DFT results

formula & space group & system & functional & computed energy gap [eV] \\
\hline
LuIn2GaO6 & R3 & on the lattice of ScIn2GaO6 & r2SCAN & 3.00 \\